Calculations on an O atom (neighbours Ga at 1.84 Å (which has 4 O), In at 2.06 Å (5 O), In at 2.15 Å (4 O); 3.1 Å from the defect) at an O vacancy (charge +1; the missing O was bonded to 2 In and 1 Ga; nearest metals In at 2.0 Å, In at 2.2 Å, Ga at 2.8 Å, Zn at 3.8 Å and Zn at 4.0 Å) in amorphous InGaZnO4 of low density (5.53 g/cm³) with LAK on r2SCAN geometries (remark: not checked against measurements; a learned potential made the glass; this form is never the stable one in HSE06) yield an oxygen-17 isotropic hyperfine coupling (HFC) of -72.0 MHz, a smallest-magnitude principal component of the oxygen-17 hyperfine interaction of -59.5 MHz, a principal ¹⁷O HFCC (middle in magnitude) of -59.9 MHz and a largest-magnitude ¹⁷O A-tensor principal component of -96.7 MHz.